{"formula": "Co(Me-amd)2 adsorbed on Co/Si-terminated CoSi(100) precovered with 2.6 Me-amd per nm²", "case": "1.56 nm² cell, Me-amd: N,N'-dimethylacetamidinate", "xc": "rev-vdW-DF2", "remark": "this method missed its lab check on clean surfaces; the surface itself rearranges; the layer rearranges into a higher form than its reference, and a lower one may exist", "adsorption energy (negative if bound) [eV]": -1.11, "change in adsorption energy from the clean surface (positive if weaker) [eV]": 3.75}